Computed values

With r2SCAN+rVV10, we obtain for OsTe2 (Pnnm) a density of 10.73 g/cm³, an energy above competing phases of -153 meV/atom and a cohesive energy of 4.69 eV/atom.

Calculations on Fe2Ni5Si (P4/mmm) with r2SCAN meta-GGA yield a density of 8.30 g/cm³, an energy above competing phases of 33 meV/atom, a cohesive energy of 4.90 eV/atom and a states at Fermi level of 0.55 per eV per atom.

Calculations on SiPS2 (P2/m) with r2SCAN+rVV10 yield a density of 2.21 g/cm³ and a cohesive energy of 4.14 eV/atom.

With r2SCAN meta-GGA, we obtain for the bismuth oxide BiO2 (P42/mnm) a density of 8.70 g/cm³, an energy above competing phases of 96 meV/atom, a cohesive energy of 3.66 eV/atom and a states at Fermi level of 0.35 per eV per atom.

With r2SCAN+rVV10, we obtain for K2HgO2 (I4/mmm) a density of 5.00 g/cm³, an energy above competing phases of -223 meV/atom and a cohesive energy of 2.88 eV/atom.

With r2SCAN meta-GGA, we obtain for the bismuth fluoride BiF5 (I4/m) a density of 5.62 g/cm³, an energy above competing phases of -109 meV/atom and a cohesive energy of 3.05 eV/atom. Experiment gives it a density of 5.55 g/cm³ (298 K).

With r2SCAN meta-GGA, we obtain for the tantalum beryllium carbide TaBe2C2 (P-3m1) a density of 8.66 g/cm³, an energy above competing phases of 62 meV/atom, a cohesive energy of 6.54 eV/atom and a states at Fermi level of 0.19 per eV per atom.

With r2SCAN+U, we obtain for Na2CrH2F8 (C2/m) a density of 2.97 g/cm³ and an energy above competing phases of -16 meV/atom.

With r2SCAN meta-GGA, we obtain for Li3Bi (Pm-3n) a density of 4.96 g/cm³, an energy above competing phases of 32 meV/atom and a cohesive energy of 2.35 eV/atom. In the lab, Li3Bi (Fm-3m) shows a density of 5.03 g/cm³ (X-ray density).

Calculations on the lutetium cobalt technetium oxide Lu2CoTcO6 (P21/m) with r2SCAN meta-GGA yield a density of 8.95 g/cm³, an energy above competing phases of 41 meV/atom and a cohesive energy of 6.32 eV/atom.

With DFT (PBE), we obtain for CrSF (Imma) a density of 3.42 g/cm³, an energy above competing phases of 246 meV/atom, a cohesive energy of 4.12 eV/atom and a states at Fermi level of 0.52 per eV per atom.

Calculations on the lithium iron fluoride LiFe2F6 (P321) with r2SCAN+U yield a density of 3.77 g/cm³.

With r2SCAN+D4, we obtain for SiH2F2·H2O (P21) a density of 1.50 g/cm³.

Calculations on the potassium mercury fluoride K2HgF6 (Fm-3m) with r2SCAN meta-GGA yield a density of 4.38 g/cm³, an energy above competing phases of 34 meV/atom and a cohesive energy of 2.79 eV/atom.

With r2SCAN meta-GGA, we obtain for inverse spinel MgGa2O4 (Imma) a density of 5.35 g/cm³ and a cohesive energy of 5.07 eV/atom. Measurements on MgGa2O4 (spinel, Fd-3m) find a density of 5.298 g/cm³ (X-ray density).

Calculations on the rubidium telluride Rb4Te (Pm-3m) with DFT (PBE) yield a density of 2.08 g/cm³, an energy above competing phases of 94 meV/atom, a cohesive energy of 1.61 eV/atom and a states at Fermi level of 0.29 per eV per atom.

With r2SCAN meta-GGA, we obtain for the rhenium aluminum germanide ReAlGe (I4mm) a density of 11.13 g/cm³, an energy above competing phases of -23 meV/atom and a cohesive energy of 5.27 eV/atom.

With r2SCAN meta-GGA, we obtain for intermetallic YHf2CuGa2 (Cmcm) a density of 9.15 g/cm³, a cohesive energy of 4.85 eV/atom and a states at Fermi level of 0.66 per eV per atom.

With r2SCAN+rVV10, we obtain for SrScO2F (Cmcm) a density of 4.61 g/cm³ and a cohesive energy of 6.26 eV/atom.

Calculations on CsCo4GaSe6 (F222) with r2SCAN meta-GGA yield a density of 3.99 g/cm³, an energy above competing phases of 84 meV/atom and a cohesive energy of 3.64 eV/atom.

With r2SCAN+rVV10, we obtain for FeBrF2 (P4/nmm) a density of 3.76 g/cm³, an energy above competing phases of 66 meV/atom and a cohesive energy of 3.97 eV/atom.

Calculations on the chromium oxide Cr3O7 (Immm) with r2SCAN+U yield a density of 4.15 g/cm³, an energy above competing phases of 135 meV/atom and a states at Fermi level of 0.23 per eV per atom.

With r2SCAN+rVV10, we obtain for Lu2CuSe3Cl (P3m1) a density of 6.81 g/cm³, an energy above competing phases of 77 meV/atom and a cohesive energy of 4.95 eV/atom.

With rev-vdW-DF2, we obtain for the magnesium indium telluride MgIn2Te4 (I-42m) a density of 5.12 g/cm³ and an energy above competing phases of -12 meV/atom. When MgIn2Te4 (I-42m) is measured, the density is 5.39 g/cm³ (β-Cu2HgI4 type).